First-principles data

| crystal | system | functional | remark | result |
|---|---|---|---|---|
| (111) facet of In₂O₃ in the bixbyite structure, hydroxylated to 3.4 bridging OH per nm² | surface O atom (bonded to 2 In, and to Si of the adsorbate; level with the adsorbate-free surface's top heavy atom) beside the adsorbed product of the step O-H* + SiMe3(NMe2) → O-SiMe3* + HNMe2, coverage 0.56 per nm² | PBEsol ΔSCF on r²SCAN+rVV10 geometries | its lab check passed, but had no case like this; the product may have lower forms | EB(O 1s) (adsorbate-free surface E_vac = 0, calibrated to one experimental line) 534.63 eV; EB(O 1s) − EB(substrate O 1s) 0.58 eV |
| hydroxylated α-Al2O3(1-102), with 4.1 terminal OH and 4.1 bridging OH per nm² | - | HSE06 ΔSCF on r²SCAN+rVV10 geometries | - | binding energy Eb of the 1s level of interior oxygen approximately 6 Å deep (with respect to the vacuum level, aligned to one measured peak) 535.76 eV |
| amorphous SiO₂ bearing 4.1 silicon-bound CH₃ groups per square nanometer | surface O atom (bonded to 2 Si; 2.8 Å below the adsorbate-free surface's top heavy atom) beside reacted ClF3 (split into ClF (with no bond to the surface), CH3F (with CH3 from the slab, with no bond to the surface) and F (on Si)), coverage 0.69 per nm² | PBEsol ΔSCF on r²SCAN+rVV10 geometries | its lab check passed, but had no case like this; one small patch, and a learned potential made the glass; other products may be lower | EB(O 1s) (adsorbate-free surface E_vac = 0, calibrated to one experimental line) 537.38 eV; EB(O 1s) − EB(substrate O 1s) 0.08 eV |
| bare Si(100) slab with p(2×2) dimer buckling | O atom (bonded to C, and to Si of the surface; O-C 1.31 Å, O-surface Si 1.83 Å) of intact adsorbed Cr(CO)6, coverage 0.85 per nm² | HSE06 ΔSCF on r²SCAN+rVV10 geometries | its lab check passed, but had no case like this; less sure, as electrons probably drifted into a level that the hole pulls down | EB(O 1s) (adsorbate-free surface E_vac = 0, calibrated to one experimental line) 537.26 eV |
| hydroxylated hexagonal La₂O₃(0001) surface at a coverage of 10.0 OH nm⁻² | surface O atom (bonded to 4 La; 2.4 Å below the surface's top heavy atom; one of 5 alike) | r²SCAN ΔSCF on r²SCAN+rVV10 geometries | its lab check passed, but had no case like this; one of several forms of this termination; the surface is metastable, as it has a lower form; a little less sure, as it converged slowly | O 1s binding energy (referenced to the vacuum level, calibrated to one measured line) 532.16 eV |
| hydroxylated m-HfO₂(1̄11) with terminal and bridging OH coverages of 2.3 and 2.3 nm⁻² | surface O atom (bonded to H and Hf, and to Hf of the adsorbate; 0.1 Å above the adsorbate-free surface's top heavy atom) beside the adsorbed product of the step O-HfBr3* + H2O → O-HfBr2(OH)* + HBr (earlier: HfBr4 binds at O-H and loses Br as HBr), coverage 0.76 per nm² | PBEsol ΔSCF on r²SCAN+rVV10 geometries | its lab check passed, but had no case like this; the product may have lower forms | EB(O 1s) (adsorbate-free surface E_vac = 0, calibrated to one experimental line) 536.82 eV; EB(O 1s) − EB(substrate O 1s) 1.47 eV |
| Ru(0001), with a quarter layer of O in hcp hollows (2×2) | O atom (bonded to 2 O) of intact adsorbed O3, coverage 0.99 per nm² | r²SCAN ΔSCF on r²SCAN+rVV10 geometries | at best metastable, as a reacted form is lower | O 1s core-level binding energy (CLBE, Fermi-level reference, aligned to one measured peak) 532.22 eV |
| (111) facet of Y₂O₃ in the bixbyite structure, hydroxylated to 3.1 bridging OH per nm² | surface O atom (bonded to H and 3 Y; level with the surface's top heavy atom; one of 3 alike) | HSE06 ΔSCF on r²SCAN+rVV10 geometries | its lab check passed, but had no case like this | O 1s binding energy (referenced to the vacuum level, calibrated to one measured line) 535.25 eV; EB(O 1s) − EB(substrate O 1s) 2.44 eV |
| bare (0001)-oriented cobalt surface | O atom (bonded to O, and to Co of the surface) of intact adsorbed O2, coverage 1.19 per nm² | RPBE ΔSCF on r²SCAN+rVV10 geometries | at best metastable, as a reacted form is lower | O 1s core-level binding energy (CLBE, Fermi-level reference, aligned to one measured peak) 530.03 eV |
| hydroxylated wurtzite ZnO(0001), with 5.6 bridging OH per nm² | surface O atom (bonded to H and 2 Zn; accepting an H bond from O; 0.2 Å above the adsorbate-free surface's top heavy atom) beside reacted H2S (split into SH (on Zn) and H (on O)), coverage 0.92 per nm² | HSE06 ΔSCF on r²SCAN+rVV10 geometries | its lab check passed, but had no case like this; the slab has an unscreened polarization field; the slab's own field lowers the top's lines by roughly 0.2 eV against the substrate's; other products may be lower | EB(O 1s) (adsorbate-free surface E_vac = 0, calibrated to one experimental line) 534.71 eV; EB(O 1s) − EB(substrate O 1s) 1.60 eV |
| a-InGaZnO₄ functionalized with OH at 6.9 groups/nm² | O atom (in ClMoO2; bonded to Mo; accepting an H bond from O; one of 2 alike) of the adsorbed product of the step O-H* + MoO2Cl2 → O-MoO2Cl* + HCl, coverage 0.86 per nm² | r²SCAN ΔSCF on r²SCAN+rVV10 geometries | its lab check passed, but had no case like this; one small patch, and a learned potential made the glass; the surface is metastable, as it has a lower form; the product may have lower forms; less sure, as electrons probably drifted into a level that the hole pulls down | EB(O 1s) (adsorbate-free surface E_vac = 0, calibrated to one experimental line) 535.91 eV; EB(O 1s) − EB(substrate O 1s) 1.36 eV; relaxation contribution to the O 1s chemical shift with respect to the substrate peak 0.09 eV |
| pristine TiN (100) facet | O atom (bonded to C, and to Ti of the surface) of intact adsorbed benzaldehyde, coverage 0.86 per nm² | r²SCAN ΔSCF on r²SCAN+rVV10 geometries | its lab check passed, but had no case like this | O 1s core-level binding energy (CLBE, Fermi-level reference, aligned to one measured peak) 531.06 eV |
| (110) surface of molybdenum with a 2×1 superstructure of oxygen in threefold hollows at half-monolayer coverage | O atom (bonded to H and C, and to 2 Mo of the surface) of intact adsorbed BuOH, coverage 0.89 per nm² | PBEsol ΔSCF on r²SCAN+rVV10 geometries | its lab check passed, but had no case like this | O 1s core-level binding energy (CLBE, Fermi-level reference, aligned to one measured peak) 533.63 eV |
| OH-terminated MgO(111) with a bridging OH density of 13.1 nm⁻² | surface O atom (bonded to 3 Mg, and to Mg of the adsorbate; level with the adsorbate-free surface's top heavy atom) beside the adsorbed product of the step O-Mg(C5H5)* + H2O → O-Mg(OH)* + CpH (earlier: MgCp2 binds at O-H and loses Cp as CpH), coverage 1.09 per nm² | PBEsol ΔSCF on r²SCAN+rVV10 geometries | its lab check passed, but had no case like this; the product may have lower forms | EB(O 1s) (adsorbate-free surface E_vac = 0, calibrated to one experimental line) 531.67 eV; EB(O 1s) − EB(substrate O 1s) -0.70 eV |
| amorphous Al2O3 on amorphous SiO2 | mean line of the regular O atoms inside the amorphous SiO2 in a stack | PBEsol ΔSCF on HSE06 geometries | one small model of the interface; includes this model's interface dipole | O 1s core level to amorphous Al₂O₃ VBM energy separation (calibrated to one measured peak) 530.48 eV |
| dimerized (100) surface of Si₀.₅Ge₀.₅ with (2×1) periodicity and one hydrogen atom adsorbed on each dimer atom | O atom (in C2H5O2; bonded to C, and to Si of the surface) of reacted acetic acid (turned into C2H5O2 (with H from the slab, on Si)), coverage 0.82 per nm² | PBEsol ΔSCF on r²SCAN+rVV10 geometries | one random arrangement of the alloy; other products may be lower | EB(O 1s) (adsorbate-free surface E_vac = 0, calibrated to one experimental line) 536.46 eV |